Calculated properties

Compound; Space group; Case; Method; Remark; Result
Dy₃Ga₂Sn₃ intermetallic; P-62m, hexagonal; -; phonons alone in r²SCAN, at 300 K; -; electron MFP at room temperature from r²SCAN 9.3 nm
SbAs₉Cl₂₆; P1, triclinic; -; derived from the Bethe-Salpeter equation (on r²SCAN's bands) and from G0W0 with the Bethe-Salpeter equation (from r²SCAN); -; ratio of the singlet–triplet gap ΔEST to the singlet exciton energy ES 14 %
beta1-NiZn; P4/mmm; -; r²SCAN-L; -; net magnetic moment μ 0.00 μB/atom
TmAgSn intermetallic; F-43m, cubic; -; DFT-HSE06; 4f levels left out; theoretical E_gap 0.00 eV
lead cadmium oxide (Pb₃Cd₂O₈); P4₃32, cubic; -; DFT-r2SCAN; -; "theoretical density 7.99 g cm⁻³; decomposition energy ΔEd (compound minus competing phases) 50 meV atom⁻¹; atomization energy per atom 3.60 eV atom⁻¹"
AgCu₂PSe₄; Pmn2₁, orthorhombic; -; DFT-r2SCAN; -; "shear modulus μ 23 GPa; Young's modulus (Y) 61 GPa"
InGa12AlN14; P3; -; phonons at Γ and the response to a field (r²SCAN); -; "total (electronic + ionic) dielectric constant passed to AMSET 10.0; effective polar optical phonon energy 89 meV"
Sr₂WO₄(O₂); P2₁/c, monoclinic; -; r²SCAN+rVV10; -; atomic volume 15.8 A^3/atom
indium aluminum arsenide (InAl₄As₅); P2₁, monoclinic; -; r²SCAN+rVV10; -; "theoretical density 4.19 g cm⁻³; decomposition energy ΔEd (compound minus competing phases) 6 meV atom⁻¹; atomization energy per atom 3.84 eV atom⁻¹"
Rh₂Ga₉ intermetallic; I4/m, tetragonal; (001) surface; DFT-r2SCAN; -; electron work function 4.41 eV
orthorhombic LaInO3; Pnma; wavelength: 193, thickness: 2000, diameter: 50, bias: 3, gap: HSE06, bands: semilocal; HSE06, with r²SCAN's spin-orbit correction; -; theoretical energy gap of the photodiode's absorbing layer 4.34 eV
magnesium mercury zinc telluride (Mg₂HgZnTe₄); I-4, tetragonal; -; r²SCAN+rVV10; -; compression modulus 43 GPa